Crystal & Space group & System & Method & Result \\
\hline
CoNi7B4 & Amm2 & - & PBEsol+DMFT & largest lasting moment of a d shell in the paramagnet 0.377 μB; largest instantaneous moment of a d shell 1.459 μB; mass enhancement of the quasiparticles 1.473 \\
Y2CoIr2Ni & C2/m, #12 & - & PBEsol+DMFT & largest lasting moment of a d shell in the paramagnet 0.564 μB; largest instantaneous moment of a d shell 1.556 μB; mass enhancement of the quasiparticles 1.434 \\
TiAgB & P-3m1, #164 & - & PBEsol+DMFT & largest lasting moment of a d shell in the paramagnet 0.113 μB; largest instantaneous moment of a d shell 1.593 μB; mass enhancement of the quasiparticles 1.116 \\
ScFe2Ga4 & I4/mmm, #139 & at 2 GPa & PBEsol+DMFT & largest lasting moment of a d shell in the paramagnet 1.246 μB; largest instantaneous moment of a d shell 2.059 μB; mass enhancement of the quasiparticles 3.011 \\
VPt3Zn2 & P4/mmm, #123 & +1.6% biaxial strain in the (001) plane & PBEsol+DMFT & largest lasting moment of a d shell in the paramagnet 0.599 μB; largest instantaneous moment of a d shell 2.014 μB; mass enhancement of the quasiparticles 1.373 \\
YFe2CoC & P4/mmm & - & PBEsol+DMFT & largest lasting moment of a d shell in the paramagnet 1.159 μB; largest instantaneous moment of a d shell 2.034 μB; mass enhancement of the quasiparticles 2.653 \\
Rb2NbBr2I4 & C2/m, #12 & - & PBEsol+DMFT & largest lasting moment of a d shell in the paramagnet 0.980 μB; largest instantaneous moment of a d shell 1.723 μB \\
VPd7Ge2 & I4/mmm & - & PBEsol+DMFT & largest lasting moment of a d shell in the paramagnet 2.060 μB; largest instantaneous moment of a d shell 2.595 μB \\
G-phase MnAl12 & - & -1.5% uniaxial strain along [111] & PBEsol+DMFT & largest lasting moment of a d shell in the paramagnet 0.231 μB; largest instantaneous moment of a d shell 1.939 μB; mass enhancement of the quasiparticles 1.087 \\
CoSb3Se3S5 & Cm, #8 & - & PBEsol+DMFT & largest lasting moment of a d shell in the paramagnet 0.186 μB; largest instantaneous moment of a d shell 1.338 μB; mass enhancement of the quasiparticles 1.085 \\
Nb2Co8NiAl & P3m1, #156 & - & PBEsol+DMFT & largest lasting moment of a d shell in the paramagnet 0.562 μB; largest instantaneous moment of a d shell 1.744 μB; mass enhancement of the quasiparticles 1.595 \\
WNiP & P-62m, #189 & -1.2% uniaxial strain along [0001] & PBEsol+DMFT & largest lasting moment of a d shell in the paramagnet 0.037 μB; largest instantaneous moment of a d shell 0.989 μB; mass enhancement of the quasiparticles 1.081 \\
ScNbMnFe & P-43m, #215 & - & PBEsol+DMFT & largest lasting moment of a d shell in the paramagnet 0.496 μB; largest instantaneous moment of a d shell 1.932 μB; mass enhancement of the quasiparticles 1.420 \\
Co3Mo & P63/mmc & on the lattice of Co3Ni & PBEsol+DMFT & largest lasting moment of a d shell in the paramagnet 0.188 μB; largest instantaneous moment of a d shell 1.744 μB; mass enhancement of the quasiparticles 1.445 \\
Ti4O5 & I4/m, #87 & +2% biaxial strain in the (001) plane & PBEsol+DMFT & largest lasting moment of a d shell in the paramagnet 0.200 μB; largest instantaneous moment of a d shell 1.435 μB; mass enhancement of the quasiparticles 1.389 \\
Hf3NbC3N & Amm2, #38 & - & PBEsol+DMFT & largest lasting moment of a d shell in the paramagnet 0.023 μB; largest instantaneous moment of a d shell 1.646 μB; mass enhancement of the quasiparticles 1.027 \\
TiHfIn & P4/nmm, #129 & on the lattice of ScHfIn & PBEsol+DMFT & largest lasting moment of a d shell in the paramagnet 0.316 μB; largest instantaneous moment of a d shell 1.675 μB; mass enhancement of the quasiparticles 1.194 \\
ε-FeSi & - & - & PBEsol+DMFT & largest lasting moment of a d shell in the paramagnet 0.287 μB; largest instantaneous moment of a d shell 1.623 μB \\
ZrTaNi2Si4 & P4mm, #99 & - & PBEsol+DMFT & largest lasting moment of a d shell in the paramagnet 0.131 μB; largest instantaneous moment of a d shell 0.988 μB; mass enhancement of the quasiparticles 1.193 \\
Cr5B3 & I4/mcm, #140 & - & PBEsol+DMFT & largest lasting moment of a d shell in the paramagnet 0.188 μB; largest instantaneous moment of a d shell 1.896 μB; mass enhancement of the quasiparticles 1.241 \\
Mn2CoSi3 & Cmmm, #65 & - & PBEsol+DMFT & largest lasting moment of a d shell in the paramagnet 1.419 μB; largest instantaneous moment of a d shell 2.273 μB \\
Li3CuF6 & R3, #146 & on the lattice of Li3AgF6 & PBEsol+DMFT & largest lasting moment of a d shell in the paramagnet 1.800 μB; largest instantaneous moment of a d shell 1.847 μB \\
HfPd2In & P4/mmm, #123 & -1.5% uniaxial strain along [100] & PBEsol+DMFT & largest lasting moment of a d shell in the paramagnet 0.015 μB; largest instantaneous moment of a d shell 0.776 μB; mass enhancement of the quasiparticles 1.011 \\
La2TiZnAs2O2 & P-4m2, #115 & +0.75% uniaxial strain along [100] & PBEsol+DMFT & largest lasting moment of a d shell in the paramagnet 0.477 μB; largest instantaneous moment of a d shell 1.696 μB; mass enhancement of the quasiparticles 1.346 \\